Calculated properties

When the ligand transfer F* + TiCl4 → Cl* + TiFCl3, which hands Cl to the added Al atom (originally bonded to 5 F; already with 2 Cl in place of as many F) on α-AlF3 (01-12) surface with one additional AlF3 unit on it (1.92 nm² cell) is calculated with HSE06-D3(BJ)//r²SCAN+rVV10 (remark: r2SCAN+rVV10 missed its lab check on barriers; a higher saddle may lie on the way; a lower path may exist; other bonds change too; the barrier may be largely the molecule's release from another site; the product has a lower form), the overall barrier (largest rise from any state to a later one, desorption included) is 2.43 eV.

When an adlayer of acac on Al/Cu-terminated θ-CuAl2(101) (1.88 nm² cell, acac: acetylacetonate) is calculated with rev-vdW-DF2 (remark: the surface itself rearranges; at best metastable in rev-vdW-DF2), the work function (3.7 per nm²) is 2.52 eV and the mean Bader charge per adsorbate (3.7 per nm²) is -1.11 e.

We ran HISS on V_Ga–As_Ga in GaAs (net spin 0 μB at charge -1 and 1 μB at charge -2) (remark: such values missed their lab check) and found that its relaxation energy (charge -1, from the geometry of charge -2) is 0.19 eV, its Huang Rhys factor (charge -1, from the geometry of charge -2) is 10, its effective phonon energy (charge -1, along the -1/-2 configuration coordinate) is 18 meV, its relaxation energy (charge -2, from the geometry of charge -1) is 0.18 eV, its Huang Rhys factor (charge -2, from the geometry of charge -1) is 10 and its effective phonon energy (charge -2, along the -1/-2 configuration coordinate) is 17 meV.

When anti-site disordering in Al3Y (P6_3/mmc, no. 194) (long-range order parameter 0.75, where 1 is ordered and 0 random) is calculated with GGA-PBEsol (remark: the lattice partly rebuilt itself on relaxing), the typical distance from Y to the nearest Y is 3.73 Å, the typical distance from Y to the nearest Al is 2.97 Å and the typical distance from Al to the nearest Al is 2.72 Å.